Calculated properties

gaseous Ge(NH2)2 (name: diamidogermanium) was studied in ωB97M-V//ωB97X-D3(BJ) (remark: not checked against measurements), where its adiabatic ionization energy equals 8.68 eV. gaseous CoCp(CO) (name: carbonyl(cyclopentadienyl)cobalt) was studied in r²SCAN-D4//ωB97X-D3(BJ) (remark: a ground state's spin is unsure), where its adiabatic ionization energy equals 7.57 eV. Within PBE0-D3(BJ)//ωB97X-D3(BJ), gaseous CHClBr2 (name: dibromochloromethane) (remark: not checked against measurements) is found to have an ionization energy (adiabatic, cation rearranged) of 9.97 eV, an EA (adiabatic, anion made up of loosely associated fragments) of 1.35 eV and a vertical electron detachment energy of the weakly bound anionic fragment complex of 3.61 eV. gaseous MoF5 (name: molybdenum pentafluoride) was studied in CCSD(T)//ωB97X-D3(BJ) (remark: not checked against measurements), where its adiabatic ionization energy equals 10.10 eV, its vertical electron affinity EA_v equals 2.70 eV and its EA (adiabatic) equals 3.36 eV. Within B2GP-PLYP-D3(BJ)//ωB97X-D3(BJ), gaseous VCp2 (name: bis(cyclopentadienyl)vanadium) (remark: this method's mean absolute error is over its lab check's limit) is found to have an adiabatic ionization energy of 6.54 eV. Within PBE0-D3(BJ)//ωB97X-D3(BJ), gaseous WI3 (name: tungsten triiodide) (remark: not checked against measurements; a ground state's spin is unsure) is found to have an adiabatic ionization energy of 7.62 eV. gaseous Ga(tBu)3 (name: tris(tert-butyl)gallium) was studied in B2GP-PLYP-D3(BJ)//ωB97X-D3(BJ) (remark: not checked against measurements), where its adiabatic ionization energy equals 7.21 eV, its EA (adiabatic) equals 0.27 eV and its E(neutral) − E(anion) at the anion's equilibrium geometry equals 0.90 eV. gaseous RhF2(OH) (name: difluoro(hydroxo)rhodium) was studied in PBE0-D3(BJ)//ωB97X-D3(BJ) (remark: not checked against measurements; a ground state's spin is unsure), where its adiabatic ionization energy equals 10.54 eV. Within ωB97M-V//ωB97X-D3(BJ), gaseous TiH2(SH) (name: dihydrido(sulfanyl)titanium) (remark: not checked against measurements) is found to have an ionization energy (adiabatic, cation rearranged) of 7.13 eV. Within PBE0-D3(BJ)//ωB97X-D3(BJ), gaseous CoF2Cl (name: chlorodifluorocobalt) (remark: not checked against measurements; a ground state's spin is unsure) is found to have an adiabatic ionization energy of 11.85 eV. Within ωB97M-V//ωB97X-D3(BJ), gaseous BBr2(OMe2) (name: dibromo(dimethyl ether)boron) (remark: not checked against measurements) is found to have an adiabatic ionization energy of 5.19 eV. Within B2GP-PLYP-D3(BJ)//ωB97X-D3(BJ), gaseous OsS (name: osmium monosulfide) (remark: not checked against measurements; a ground state's spin is unsure) is found to have an adiabatic ionization energy of 8.36 eV. Within ωB97M-V//ωB97X-D3(BJ), gaseous SiMe2(OAc) (name: (acetato)dimethylsilicon) (remark: not checked against measurements) is found to have an adiabatic ionization energy of 5.17 eV. Within CCSD(T)//ωB97X-D3(BJ), gaseous GeH2F2 (name: difluorogermane) (remark: not checked against measurements) is found to have an adiabatic ionization energy of 12.24 eV, an EA (adiabatic) of 0.01 eV and an E(neutral) − E(anion) at the anion's equilibrium geometry of 2.46 eV. gaseous GaEt (name: ethylgallium) was studied in r²SCAN-D4//ωB97X-D3(BJ) (remark: not checked against measurements), where its adiabatic ionization energy equals 7.25 eV. gaseous C2F5COF (name: pentafluoropropionyl fluoride) was studied in r²SCAN-D4//ωB97X-D3(BJ), where its adiabatic ionization energy equals 11.56 eV. Within ωB97M-V//ωB97X-D3(BJ), gaseous ZrF4(CO) (name: carbonyltetrafluorozirconium) (remark: not checked against measurements; DFT may falsely share the charge between the ion's pieces) is found to have an IP_ad (cation is a complex of weakly interacting fragments) of 12.25 eV. Within B2GP-PLYP-D3(BJ)//ωB97X-D3(BJ), gaseous RhCl3 (name: rhodium trichloride) (remark: not checked against measurements; a ground state's spin is unsure) is found to have an adiabatic ionization energy of 9.77 eV and an EA (adiabatic) of 3.95 eV. Within ωB97M-V//ωB97X-D3(BJ), gaseous PCl(NCO) (name: chloro(isocyanato)phosphorus) (remark: not checked against measurements) is found to have an adiabatic ionization energy of 8.08 eV. Within PBE0-D3(BJ)//ωB97X-D3(BJ), gaseous Fe(NO)2 (name: dinitrosyliron) (remark: not checked against measurements) is found to have an adiabatic ionization energy of 7.90 eV and a vertical electron affinity EA_v of 1.55 eV. gaseous GaHI2 (name: hydridodiiodogallium) was studied in ωB97M-V//ωB97X-D3(BJ) (remark: not checked against measurements), where its adiabatic ionization energy equals 9.26 eV and its EA (adiabatic) equals 1.60 eV. gaseous AsMe (name: methylarsenic) was studied in r²SCAN-D4//ωB97X-D3(BJ), where its adiabatic ionization energy equals 8.70 eV. gaseous YI(OH) (name: hydroxoiodoyttrium) was studied in ωB97M-V//ωB97X-D3(BJ) (remark: not checked against measurements), where its adiabatic ionization energy equals 6.04 eV. Within ωB97M-V//ωB97X-D3(BJ), gaseous CH3NC(CH3)CHCCH3 (remark: not checked against measurements) is found to have an ionization energy (adiabatic, cation rearranged) of 5.05 eV.